We ran LDA on rock-salt ZrN and found that its density of states within about 0.4 eV of the Fermi energy is 0.313 states/eV per atom.